Calculated properties

Calculations on TaNiGe (Pnma) with r2SCAN yield an E_form of -0.45 eV atom⁻¹. Calculations on HfSn₂S₆ (P3̄1m) with HSE06 yield a computed minimum vertical gap between the valence and conduction bands of 1.75 eV. Calculations on defect chalcopyrite HgAl₂S₄ with r²SCAN+rVV10 yield a pressure coefficient of the mean refractive index of 12.20 10⁻³ per GPa, a stress-optical constant C_max of 26.62 per TPa and a largest longitudinal-mode acousto-optic figure of merit of 12.9 10⁻¹⁵ s³/kg. Calculations on VReO6 (P1) with r2SCAN yield an E_form of -1.98 eV atom⁻¹. Calculations on rubidium ditungstate (Rb₂W₂O₇) (P2₁/c) with r2SCAN yield a high-frequency relative permittivity of 3.74, a lowest optical phonon frequency ω_opt(Γ) of 31 cm^-1 and a highest optical phonon frequency for q → 0 including the nonanalytic term of 921 cm^-1. Calculations on GaSCl (Pnnm) with vdW-DF3-opt2 yield an average volume per atom of 23.4 Å³/atom. Calculations on ZnSb₂ (P2₁2₁2₁) with r²SCAN+rVV10 yield a crystallographic density Dx of 6.43 g/cm^3 and a cohesion energy of 2.40 eV atom⁻¹. Calculations on bromargyrite (silver(I) bromide) with r²SCAN+rVV10 (remark: or more) yield a vertical energy gap from the conduction band edge to the next band up of 5.00 eV and a smallest vertical gap to the next band up among states near the conduction band edge of 5.00 eV. Calculations on chalcopyrite magnesium germanium arsenide with r²SCAN+rVV10 yield a computed VBM–CBM gap of 1.26 eV. With r2SCAN, we obtain for PtBeZn (F4̄3m) an average volume per atom of 15.1 Å³/atom. With r2SCAN, we obtain for FeTeSe (Pmn2₁) a high-frequency relative permittivity of 19.02, a lowest optic-mode frequency ω_opt,min of 125 cm^-1, a highest optical phonon frequency for q → 0 including the nonanalytic term of 322 cm^-1, a greatest of the three principal refractive indices of 4.61 and an average Fe BEC of -4.33 e. With r2SCAN, we obtain for NaAlSeS (Pna21) an E_form of -1.31 eV atom⁻¹. With HSE06+D3, we obtain for CaCuTeI (P3m1) a magnetic moment per atom of 0.00 μB/atom. With HSE06, we obtain for CsYZnSe₃ (Cmcm) an E_form of -1.62 eV atom⁻¹. Calculations on Rb₂W₄O₁₃ (P6) with r2SCAN (remark: without LO-TO splitting) yield an ω_max(Γ) of 990 cm^-1. With r2SCAN, we obtain for Y₃InC (Pm3̄m) a magnetic moment per atom of 0.00 μB/atom.